mTASK gives AuIrBa2 (R3m, No. 160) (-1.2% biaxial strain parallel to (0001)) an average v_F of 2.454 10⁵ m/s.